TPSS run on Al8As7Sb (Pm), neutral Sb-on-As antisite (site 6 of 7), 32-atom cell, from the pure elements (remark: doubtful: it includes the strain energy of another functional's geometry) finished: formation energy = 1.04 eV
PBE+D4 run on ordered Cd0.25Zn0.75O (P3m1, no. 156), neutral Li interstitial, 32-atom supercell, referenced to the pure elements (remark: doubtful: it includes the strain energy of another functional's geometry) finished: formation energy = -1.15 eV
MACE-MPA-0 (machine-learned potential) run on natisite-type TiLi2SiO5, neutral Li-on-Ti antisite, 36-atom supercell, referenced to the pure elements finished: formation energy = 9.49 eV
SevenNet-l3i5+D3(BJ) (machine-learned potential) run on Sn3MgO4 (Pmm2, no. 25), neutral Mg-on-Sn antisite (site 2 of 2), 32-atom supercell, referenced to the pure elements finished: formation energy = -1.87 eV
RPBE run on Fe8NiCo3 (Pm-3m, no. 221), neutral Ni-on-Co antisite, 24-atom supercell, referenced to the pure elements (remark: doubtful: it includes the strain energy of another functional's geometry) finished: formation energy = 0.03 eV
DFT (PBE) run on ordered AlAs0.5P0.5 (P3m1, no. 156), neutral Al monovacancy (next to 3 As and 1 P), 32-atom supercell, referenced to the pure elements (remark: doubtful: it includes the strain energy of another functional's geometry) finished: formation energy = 3.68 eV
vdW-DF-cx run on Mg5Zn2O7 (C2/m), neutral O vacancy (next to 5 Mg and 1 Zn), 56-atom cell, from the pure elements (remark: doubtful: it includes the strain energy of another functional's geometry) finished: formation energy = 6.55 eV
r2SCAN+rVV10 run on ordered ZrS0.5Se0.75Te0.75 (P3m1, no. 156), neutral Se monovacancy (site 3 of 3), 48-atom supercell, referenced to the pure elements finished: formation energy = 2.63 eV